{"formula": "TbGa6", "sg": "P4/nbm", "xc": "r2SCAN", "mean Bader charge (Tb) [e]": 1.47, "mean Bader charge (Ga) [e]": -0.25}
{"formula": "Co2P3O10", "sg": "P21/m, monoclinic", "xc": "r²SCAN+U", "electrons per atom (filled shells, Co 3d)": 6.9, "band centre from the valence band top (filled shells, Co 3d) [eV]": -3.77, "electrons per atom (filled shells, P 3p)": 1.1, "band centre from the valence band top (filled shells, P 3p) [eV]": -6.26, "electrons per atom (filled shells, O 2p)": 5.1, "band centre from the valence band top (filled shells, O 2p) [eV]": -3.76}
{"formula": "Sc4Ir5In", "sg": "P4/mmm, tetragonal", "xc": "r2SCAN", "remark": "metallic, and in good metals electrons carry most of the heat", "bulk over shear modulus": 2.26, "longitudinal sound speed [km/s]": 4.83, "transverse sound speed [km/s]": 2.55, "mean sound speed [km/s]": 2.85, "Debye temperature [K]": 333, "minimum lattice thermal conductivity [W/(m K)]": 0.85}
{"formula": "C3H12Ga2N2Se7", "sg": "P21, monoclinic", "xc": "r²SCAN+rVV10", "gap slope with pressure [meV/GPa]": -61.3, "calculated gap slope with log volume [eV]": 1.08, "calculated least direct gap slope with log volume [eV]": 1.08, "hydrostatic bulk modulus [GPa]": 17.6}
{"formula": "half-Heusler MgNiBi", "xc": "r2SCAN", "plasma frequency [eV]": 5.77, "rms Fermi velocity [×10⁵ m/s]": 7.31, "resistivity times mean free path [×10⁻¹⁶ Ω m²]": 11.1}
{"formula": "TaPdCu", "sg": "P-6m2", "xc": "r2SCAN", "mean Bader charge (Ta) [e]": 1.13, "mean Bader charge (Pd) [e]": -0.85, "mean Bader charge (Cu) [e]": -0.27}
{"formula": "Hf2VAl", "sg": "P4/mmm", "xc": "r2SCAN", "nearest neighbours (Hf–V) [Å]": 2.86, "nearest neighbours (Hf–Al) [Å]": 2.92}
{"formula": "KCeCuTe3", "sg": "Cmcm, orthorhombic", "xc": "r²SCAN+rVV10", "volume [Å³/atom]": 31.7}